With rev-vdW-DF2, we obtain for CH3CCH on the Si-terminated (110) surface of Mo5Si3 (remark: this method missed its lab check) a chemisorption or physisorption energy (negative if bound) of -2.66 eV and a formation energy with CH4(g) and H2(g) as reference states of 2.18 eV.